First-principles data

According to HSE06+SOC, Bi2O2S (Pnnm, No. 58) has a σ_aa/τ at zero doping and T = 900 K of 0.0053 ×10¹⁸ per Ω m s, a relaxation-time-normalized electrical conductivity of the undoped crystal parallel to the b axis at 900 K of 0.0019 ×10¹⁸ per Ω m s and an intrinsic c-axis conductivity normalised by the relaxation time τ at 900 K of 0.0055 ×10¹⁸ per Ω m s.
According to HSE06+SOC, RuB2 (Pmmn, No. 59) has an intrinsic c-axis conductivity normalised by the relaxation time τ at 300 K of 240 ×10¹⁸ per Ω m s, an intrinsic c-axis conductivity normalised by the relaxation time τ at 600 K of 240 ×10¹⁸ per Ω m s and an intrinsic c-axis conductivity normalised by the relaxation time τ at 900 K of 240 ×10¹⁸ per Ω m s.